We ran DFT-r2SCAN on a (010) slab of CaNb3O8 (Cm, no. 8) (outermost layer CaNb3O8, subsurface CaNb3O8) and found that its surface energy is 0.8 J/m2.
When the B_{Ge}–F_{i} complex in Ge is calculated with DFT-HSE06, the metastable transition level above valence band (-1/-2) is 0.45 eV and the metastable transition level below conduction band (-1/-2) is 0.29 eV.
When Si_{Ga} in CuAu-ordered GaSb0.5As0.5 (P-4m2, no. 115) is calculated with r2SCAN+rVV10 with HSE06 band edges, the transition level above valence band (+1/0) is 0.66 eV and the transition level below conduction band (+1/0) is 0.00 eV.
We ran DFT-r2SCAN on a (10-1) slab of TiSn9O20 (C2/m, no. 12) (outermost layer 5 O, subsurface TiSn9O10, from the bulk band edges) and found that its electron affinity is 5.8 eV.
When a (0001) slab of C36 HfZn2 (P6_3/mmc, no. 194) (outermost layer 3 Zn, subsurface Hf and Zn and, on the other side, outermost layer Hf, subsurface Zn) is calculated with DFT-r2SCAN, the mean surface energy is 1.80 J/m² and the mean tensile surface stress averaged over directions is 1.7 N/m.
When Ga_{i} in Ga4SnO7 (Pmn2_1, no. 31) is calculated with DFT-HSE06 (remark: further charges may be stable), the transition level above valence band (+3/+2) is 1.42 eV, the transition level below conduction band (+3/+2) is 2.48 eV, the transition level above valence band (+2/+1) is 2.57 eV and the transition level below conduction band (+2/+1) is 1.33 eV.
When Sr2GaSbO6 (I4/m) is calculated with DFT-r2SCAN, the energy above hull is 0.0 meV/atom, the cohesive energy is 5.07 eV/atom, the density is 6.30 g/cm³ and the formation energy with spin-orbit coupling is -2.466 eV/atom. As measured, it has a density of 6.22 g/cm³ (tetragonal).
We ran DFT-HSE06 on a (01-12) slab of Rb4CaBr6 (R-3c, no. 167) (outermost layer a half-occupied layer of Rb, subsurface Br, from the bulk band edges) and found that its electron affinity is 0.2 eV.